CdSiAs2 [P-4m2], neutral As vacancy, 32-atom cell, from the pure elements | DFT (PBEsol) | E_form: 0.89 eV
Ca3Mg2Al7 [C2/m], (100) surface, 9.2 Å film | DFT (LDA) (remark: doubtful) | density of states within about 0.2 eV of the Fermi energy: 0.468 states/eV per atom
tetragonal Ga4NPAs2 [#115], Se_As center, site fraction 1/8 | r2SCAN+D3(BJ) | calculated widest DOS gap near the Fermi level EF: 0.342 eV | calculated energy separation between the highest filled and lowest empty states: 0.000 eV
hexagonal TiCoSn [#194] | DFT (r2SCAN) | E_f: -0.23 eV atom⁻¹
orthorhombic Ti3Sn(110) slab [#63], 15.0 Å thin film | vdW-DF3-opt2 | density of states within about 0.2 eV of the Fermi energy: 1.305 states/eV per atom
TaIrO4 [C2/m], (100) surface, 11.9 Å film | HISS+SOC | conduction band minimum below the vacuum level: 4.31 eV
IrPdCuGa [F-43m], (110) surface, 10.6 Å film | DFT (PBEsol) | electron work function: 5.04 eV
MoCr, (010) surface slab, around 11 Å thick, {110} surface in the parent cubic setting | rSCAN | calculated band gap: 0.00 eV